First-principles data

| Compound | Symmetry | Case | Method | Remark | Result |
|---|---|---|---|---|---|
| platinum dialuminide | Fm-3m, no. 225 | unsupported 1.46-nm-thick nanosheet with (110) faces, made, number of atomic layers N = 7 | r2SCAN meta-GGA | - | optimized spacing between layers 1 and 2, counted from the top surface 1.991 angstrom; optimized spacing between layers 2 and 3, counted from the top surface 2.081 angstrom; optimized spacing between layers 3 and 4, counted from the top surface 2.085 angstrom |
| copper dialuminide | I4/mcm, no. 140 | unsupported 0.8-nm-thick nanosheet with (100) faces, made, 8 atomic planes, both surfaces truncated at the Al plane 1.09 Å above the next Al plane, ordered array of 3.5 N adatoms per nm² on the upper surface | r2SCAN meta-GGA | partly reconstructed from the ideal cut | optimized spacing between layers 1 and 2, counted from the top surface 0.956 angstrom; optimized spacing between layers 2 and 3, counted from the top surface 1.249 angstrom; optimized spacing between layers 3 and 4, counted from the top surface 0.734 angstrom |
| trimolybdenum silicide | Pm-3n, no. 223 | unsupported 1.41-nm-thick nanosheet with (100) faces, made, 11-layer slab, Mo/Si-terminated on both sides | r2SCAN meta-GGA | - | optimized spacing between layers 1 and 2, counted from the top surface 0.861 angstrom; optimized spacing between layers 2 and 3, counted from the top surface 1.470 angstrom; optimized spacing between layers 3 and 4, counted from the top surface 1.099 angstrom |
| zirconium disilicide | Cmcm, no. 63 | unsupported 0.48-nm-thick nanosheet with (110) faces, made, 8 atomic layers, symmetric Si termination, as-cut d12 = 0.37 Å to the subsurface Si layer | r2SCAN meta-GGA | partly reconstructed from the ideal cut | optimized spacing between layers 1 and 2, counted from the top surface 0.156 angstrom; optimized spacing between layers 2 and 3, counted from the top surface 2.174 angstrom; relaxed interlayer distance between layers 3 and 4 from the top (negative because their order is reversed) -0.837 angstrom |